We ran diffusion Monte Carlo on cohesion (with LDA's fixed nodes) on rhombohedral Y3ScO6 in No. 148 and found that its E_coh (DMC) is 7.36 eV/atom.